DFT results

When a Mn_Co substitutional defect at the Σ5 (310)[001] symmetric tilt GB in CoSi2 (fluorite) (one segregated atom for every 0.89 nm² of boundary) is calculated with r2SCAN (remark: not checked against measurements), the lowest segregation energy, referenced to a substitutional site in bulk CoSi2 (negative values favour segregation) is -1.51 eV.